Simulation summary

- FeIrGa (space group P-62m), neutral O in an interstitial position (O(i)), 27 atoms/cell: r²SCAN largest shift of a host atom 0.437 Å
- LaPt4Zn (space group F-43m), neutral N in an interstitial position (N(i)), 24 atoms/cell: r²SCAN largest shift of a host atom 0.502 Å
- NaSr3Be3B3O9F4 (space group R3m), neutral F self-interstitial (F(i)), 46 atoms/cell: r²SCAN largest shift of a host atom 0.400 Å
- Cs3Au2I (space group P4/mmm), neutral Cs vacancy (VCs) (next to 4 Au, 6 Cs and 4 I), 24 atoms/cell: r²SCAN (remark: doubtful: the cell, or its vacuum, may be too small for this result) largest shift of a host atom 1.239 Å